vdW-DF gives YZrCd2 in P4/mmm a density of states within about 0.4 eV of the Fermi level of 0.969 states/eV per atom.
r²SCAN gives Nb$_{3}$Ir in Pm$\bar{3}$n a density of states within about 0.4 eV of the Fermi level of 0.678 states/eV per atom, a shear modulus (Hill average) of 111.6 GPa, a Young's modulus (Hill average) of 289.1 GPa, an elastic constant C11 of 451.3 GPa, an elastic constant C12 of 127.7 GPa and an elastic constant C44 of 86.65 GPa.
PBEsol predicts that ordered CrSn$_{1.5}$Ge$_{0.5}$ in Amm2 (remark: doubtful: it relaxed to a cell whose proportions differ from the given one's by over 8%) has a density of states within about 0.4 eV of the Fermi level of 0.584 states/eV per atom, a shear modulus (Hill average) of 69.32 GPa, a Young's modulus (Hill average) of 174.0 GPa, a highest zone-centre vibration of the computed cell of 255.6 cm⁻¹, an energy of mixing from CrSn2 and CrGe2 in the I4/mmm structure of 43.81 meV/atom and a Poisson's ratio (Hill average) of 0.255.
r²SCAN predicts that Sc2InS in C2/m has a density of states within about 0.4 eV of the Fermi level of 0.469 states/eV per atom.
BEEF-vdW gives MnCuFe$_{2}$Pt$_{2}$Ni$_{6}$ in I4mm a density of states within about 0.4 eV of the Fermi level of 1.018 states/eV per atom, a spin polarisation near the Fermi level of -35.93 % and a largest spin moment on one atom of 3.411 μB.
TM predicts that GaN$_{4}$ in P$\bar{1}$ has a density of states within about 0.4 eV of the Fermi level of 0.217 states/eV per atom.
OFR2 predicts that AuPdSb in P213 (remark: doubtful) has a density of states within about 0.4 eV of the Fermi level of 0.420 states/eV per atom.
r²SCAN predicts that Mg4CuZn in I422 has a density of states within about 0.4 eV of the Fermi level of 0.329 states/eV per atom.
HSE06 predicts that rock salt LaSe has a density of states within about 0.4 eV of the Fermi level of 0.401 states/eV per atom.
PBEsol predicts that SnPtTe$_{4}$ in Imma has a density of states within about 0.4 eV of the Fermi level of 0.472 states/eV per atom, a shear modulus (Hill average) of 13.23 GPa, a Young's modulus (Hill average) of 33.59 GPa, a Poisson's ratio (Hill average) of 0.270, a longitudinal speed of sound in a polycrystal of 2.362 km/s and a transverse speed of sound in a polycrystal of 1.326 km/s.
r²SCAN gives MgY$_{3}$O in Pm$\bar{3}$m a density of states within about 0.4 eV of the Fermi level of 0.594 states/eV per atom.
HISS gives Mo$_{2}$B in P$\bar{3}$1m a density of states within about 0.4 eV of the Fermi level of 0.386 states/eV per atom and a highest zone-centre vibration of the computed cell of 730.2 cm⁻¹.
PBEsol gives Fe$_{2}$Rh$_{6}$AlGa$_{3}$ in I4mm a density of states within about 0.4 eV of the Fermi level of 0.564 states/eV per atom, a spin polarisation near the Fermi level of -52.61 %, a shear modulus (Hill average) of 83.97 GPa, a Young's modulus (Hill average) of 223.2 GPa, a highest zone-centre vibration of the computed cell of 323.0 cm⁻¹ and a largest spin moment on one atom of 3.181 μB.
PBEsol gives CrHfAs2 in P-3m1 (+2% biaxial strain in the (0001) plane, other dimensions held) a density of states within about 0.4 eV of the Fermi level of 0.493 states/eV per atom, a highest zone-centre vibration of the computed cell of 247.3 cm⁻¹, a largest spin moment on one atom of 2.666 μB, an energy relative to the unstrained cell of 10.91 meV/atom and a mean in-plane stress, positive in tension of 4.734 GPa.
LDA (VWN) gives FeS in P4/nmm a density of states within about 0.4 eV of the Fermi level of 0.669 states/eV per atom.
LDA gives Zr$_{3}$MoS$_{4}$Se$_{2}$Te$_{2}$ in P1 a density of states within about 0.4 eV of the Fermi level of 0.622 states/eV per atom and a largest spin moment on one atom of 0.000 μB.
PBEsol predicts that Ti3Co2Ag in P4/mmm has a density of states within about 0.4 eV of the Fermi level of 1.136 states/eV per atom, a spin polarisation near the Fermi level of 13.75 %, a highest zone-centre vibration of the computed cell of 322.2 cm⁻¹ and a largest spin moment on one atom of 0.651 μB.
r²SCAN+rVV10 predicts that TaPt in Pmma has a density of states within about 0.4 eV of the Fermi level of 0.719 states/eV per atom.
r²SCAN gives Ca$_{2}$MnAg$_{3}$Ge$_{4}$ in C222 a density of states within about 0.4 eV of the Fermi level of 0.321 states/eV per atom, a spin polarisation near the Fermi level of -1.01 %, a largest spin moment on one atom of 3.927 μB and an energy of mixing from CaAg2Ge2 and CaMn2Ge2 in the I4/mmm structure of -10.24 meV/atom.
r²SCAN gives Ti$_{5}$Si in Cmmm a density of states within about 0.4 eV of the Fermi level of 1.152 states/eV per atom.
PBEsol predicts that Ir$_{4}$Cu in I4/m has a density of states within about 0.4 eV of the Fermi level of 0.920 states/eV per atom, a shear modulus (Hill average) of 176.3 GPa, a Young's modulus (Hill average) of 450.6 GPa, an elastic constant C11 of 528.7 GPa, an elastic constant C12 of 240.7 GPa and an elastic constant C13 of 245.5 GPa.
BEEF-vdW predicts that RuTi in R-3m has a density of states within about 0.4 eV of the Fermi level of 0.322 states/eV per atom.
r²SCAN predicts that BaSrCoPdN in Imma has a density of states within about 0.4 eV of the Fermi level of 0.430 states/eV per atom and a highest zone-centre vibration of the computed cell of 835.2 cm⁻¹.
vdW-DF3-opt1 gives CdSnGe$_{2}$As$_{4}$ in I$\bar{4}$ a density of states within about 0.4 eV of the Fermi level of 0.455 states/eV per atom.
r²SCAN+D3(BJ) gives RePtMo$_{2}$S$_{8}$ in P$\bar{6}$m2 a density of states within about 0.4 eV of the Fermi level of 0.394 states/eV per atom, a spin polarisation near the Fermi level of 17.07 %, a shear modulus (Hill average) of 24.25 GPa, a Young's modulus (Hill average) of 63.02 GPa, an elastic constant C11 of 143.7 GPa and an elastic constant C12 of 84.38 GPa.
r²SCAN gives ordered Hf$_{0.75}$Zr$_{0.25}$Pd$_{2}$ in Immm a density of states within about 0.4 eV of the Fermi level of 0.512 states/eV per atom, a highest zone-centre vibration of the computed cell of 192.4 cm⁻¹ and an energy of mixing from HfPd2 and ZrPd2 in the I4/mmm structure of 0.145 meV/atom.
LDA predicts that MgCuZn2Se4 in I-42m has a density of states within about 0.4 eV of the Fermi level of 0.545 states/eV per atom.
MS0 gives Y$_{8}$Ru$_{2}$CoNi in P422 a density of states within about 0.4 eV of the Fermi level of 1.031 states/eV per atom.
HSE06 predicts that CrB4 in Pnnm has a density of states within about 0.4 eV of the Fermi level of 0.068 states/eV per atom.
HISS+SOC predicts that ordered WSi$_{0.75}$Ge$_{1.25}$ in Imm2 (pressurized to 10 GPa) has a density of states within about 0.4 eV of the Fermi level of 0.084 states/eV per atom.
HSE06 gives NbAgNi$_{4}$ in F$\bar{4}$3m a density of states within about 0.4 eV of the Fermi level of 0.486 states/eV per atom, a shear modulus (Hill average) of 83.14 GPa, a Young's modulus (Hill average) of 220.2 GPa, an elastic constant C11 of 305.9 GPa, an elastic constant C12 of 160.9 GPa and an elastic constant C44 of 91.11 GPa.
r²SCAN gives Ag$_{2}$P in Fm$\bar{3}$m a density of states within about 0.4 eV of the Fermi level of 0.428 states/eV per atom and a highest zone-centre vibration of the computed cell of 247.5 cm⁻¹.